* MgLa2P2, slab model of the (100) surface, ≈12-Å-thick layer with the outermost La substituted by Sc, indices in the ordered crystal's lattice basis: optPBE-vdW DOS within ~0.2 eV of E_F 0.559 states/eV per atom
* (110) TaRu3Al2 surface in P4/mmm, slab thickness = 4.3 Å: HISS+SOC DOS within ~0.2 eV of E_F 0.544 states/eV per atom
* (110) CrAl surface in P4/nmm, slab thickness = 12.6 Å: PBEsol DOS within ~0.2 eV of E_F 0.697 states/eV per atom
* KRhF6 in R-3: LDA DOS within ~0.2 eV of E_F 0.790 states/eV per atom, spin polarisation near the Fermi level -99.24 %, largest local magnetic moment (spin contribution) 1.112 Bohr magnetons